Computed values

## transition structure for RhH(NH₂)Cl(CO)₂ formation from RhCl(CO)₂ and NH₃ by gas-phase oxidative addition, singlet reaction channel
ωB97X-D3(BJ) results
breaking nitrogen–hydrogen bond distance: 1.78 Å
N–H Mayer BO (bond being broken): 0.31
Rh-N distance (forming bond): 1.97 Å
Mayer bond order of the forming Rh-N bond: 0.77
Rh-H distance (forming bond): 1.55 Å
Mayer bond order of the forming Rh-H bond: 0.72

## oxidative addition reaction RhCl₃ + NH₃ → RhH(NH₂)Cl₃ in the gas phase
ωB97X-D3(BJ) results
N–H interatomic distance for the bond undergoing reaction in the second reactant: 1.01 Å
Mayer bond order of the second reactant's reacting nitrogen–hydrogen bond: 1.00
nitrogen partial charge in reactant 2 (Hirshfeld scheme): -0.33 e

## Rh(CH₂CHCH₂)(CO)···NH₃ precursor complex on the gas-phase oxidative-addition pathway to RhH(CH₂CHCH₂)(NH₂)(CO), singlet state
ωB97X-D3(BJ) results
N-H internuclear distance for the bond broken in going from reactants to products: 1.01 Å
nitrogen-hydrogen bond order from Mayer analysis for the bond that the reaction breaks: 0.97
separation of the rhodium and nitrogen atoms between which the reaction forms a bond: 2.17 Å
Rh–N Mayer BO (bond made in the reaction): 0.34
separation of the rhodium and hydrogen atoms between which the reaction forms a bond: 2.69 Å
Rh–H Mayer BO (bond made in the reaction): 0.00

## gaseous NHNH
PBE0-D3(BJ) results
N-H interatomic distance: 1.03 Å
N-N distance: 1.23 Å

## the gas-phase oxidative addition Co(CO)2(NO) + NH3 → CoH(NH2)(CO)2(NO)
ωB97X-D3(BJ) results
remark: spin-contaminated; a species has a lower, rearranged form; the path may end in a higher isomer of the product
separation in the product of the nitrogen and hydrogen atoms whose bond was cleaved: 3.29 Å
Mayer bond order (MBO) of the cleaved N–H bond in the product: 0.05
Co-N distance in the product (new bond): 1.84 Å
MBO(Co–N) for the new bond in the product: 0.92
Co-H distance in the product (new bond): 1.51 Å
MBO(Co–H) for the new bond in the product: 0.74